| Compound | Space group | System | Method | High-frequency dielectric constant ε∞ used in the AMSET calculation |
|---|---|---|---|---|
| Ga2AlN3 | Cmc21 | temperature: 600, bands: hse06, carriers: holes, doping: 19 | perturbation theory (r2SCAN) | 5.0 |